Task: estimate the DFT (LDA) result for MgO4 (space group P2/m) (remark: doubtful: it includes the strain energy of another functional's geometry).
Answer: enthalpy of formation -1.00 eV atom⁻¹

Task: estimate the WC result for Ta4Pd4AgAu3 (space group C2) (remark: doubtful: it includes the strain energy of another functional's geometry).
Answer: enthalpy of formation -0.27 eV atom⁻¹